PBE predicts that Pd4Pt2GeSi2 in Amm2, orthorhombic has a longest distance from Pt to its first shell of neighbours of 3.219 Å.

GFN1-xTB (tight binding) predicts that MoWS4 in Cm, monoclinic (-3.6% biaxial strain in the (100) plane) has a hole mass (harmonic mean over directions) of 0.907 m_e, an energy relative to the unstrained cell of 32.09 meV/atom and a mean in-plane stress, positive in tension of -8.838 GPa.

r2SCAN predicts that NbTaV2O8 in Immm, orthorhombic (spins ferromagnetic) has a magnetic moment of 0.3 μB/atom.

PET-OMat-S (machine-learned potential) gives Co2P in Fm-3m, cubic a lowest optical phonon at the zone centre (negative if imaginary) of 292.0 cm⁻¹.

SevenNet-0 (machine-learned potential) predicts that IrRuGeSi in P4mm, tetragonal (remark: doubtful: it relaxed to a cell whose proportions differ from the given one's by over 8%) has a formation energy of -0.4 eV/atom.

HSE03 gives CdMg3STe3 in Pmm2 a calculated band gap of 2.0 eV.

LDA predicts that LuSiGeNbO8 in I-4m2 (on the lattice of LaSiGeNbO8) (remark: doubtful) has an electron effective mass of 2.47 m_e.

PET-MAD-S 1.6 (machine-learned potential) predicts that NbZrHfN3 in P3m1, trigonal has a volume of 12 Å³/atom.

PBEsol predicts that Mg5HgSe5Te in P3m1 has a volume of 28 Å³/atom.

PBE predicts that MgMn2Se3 in Cmcm (+3% biaxial strain in the (001) plane, other dimensions held) has a mean distance to the nearest neighbour of 2.749 Å, a shortest distance from Se to its first shell of neighbours of 2.734 Å and a longest distance from Se to its first shell of neighbours of 2.812 Å.

MACE-MPA-0 (machine-learned potential) predicts that Ti2BiKO6 in Pmm2, orthorhombic (at 7.5 GPa) has a volume of 12 Å³/atom.

MACE-MPA-0 (machine-learned potential) predicts that AlGa2InS6 in R3, rhombohedral has a volume of 19 Å³/atom.